Calculated properties

monoclinic zirconia [P2_1/c, monoclinic], Co dopant on a Zr site, charge -2, spin 3/2, about C1 symmetry, nucleus: O with 3 Zr at 2.11 to 2.21 Å and 1 Co at 2.23 Å, 2.23 Å from the atom with the most spin by HSE06 → net p spin on the atom (in its PAW sphere) 0.018 electrons
the gas-phase ligand exchange MoH2Cl2 + BH3 → MoH3Cl + BH2Cl by transition-state theory with Eckart tunneling on r2SCAN-D4//ωB97X-D3(BJ) (remark: not checked against measurements; in ωB97M-V at 300 °C it's limited by the products' separation, so only an upper bound; overstated, as the saddle lies below the reactants; the pair may be trapped as a complex) → log10 of the rate constant in cm³ molecule⁻¹ s⁻¹ (100 °C, high-pressure limit) -16.4, log10 of the rate constant in cm³ molecule⁻¹ s⁻¹ (200 °C, high-pressure limit) -14.8, log10 of the rate constant in cm³ molecule⁻¹ s⁻¹ (300 °C, high-pressure limit) -13.8, log10 of the rate constant in cm³ molecule⁻¹ s⁻¹ (400 °C, high-pressure limit) -13.0
OH-terminated α-cristobalite SiO2(101) with 4.9 single Si-OH groups per nm², band of the O-H stretch of OH bonded to Hf (the 2nd highest in wavenumber of 3 such; one mode per cell) at the reacting site before the step Hf-O-H* + Hf(NMe2)4 → Hf-O-Hf(NMe2)3* + HNMe2 (earlier: HfCl4 binds at O-H and loses Cl as HCl, then H2O replaces the grafted group's Cl with OH, releasing HCl (three times)), 1.6 nm² supercell by PBEsol → mean length of the stretching bonds 0.969 Å
aqueous reaction of [In(OH)3-NH2]⁻, a cluster representing InN in basic solution, with HF2⁻ to cleave the In-N bond, 3 additional explicit water molecules, 1 M etchant, alternative to the lowest pathway found, incoming group binds to the metal first by ωB97M-V/C-PCM//B3LYP-D4 (remark: this method missed its lab check; continuum solvation is poor at so high a charge; the metal has fewer neighbors than in many solids, so may react far more easily than its film; the metal may hold too few waters; ωB97M-V's barriers on metals are below measured ones) → Gibbs energy barrier at 25 °C (largest rise from the reactants or any minimum reached first) 31.7 kJ/mol